DFT results

ThPo2O6 [Immm] by r²SCAN → magnetization M 0.00 μB per atom
Li2Au [Fm-3m] by r²SCAN → magnetization M 0.00 μB per atom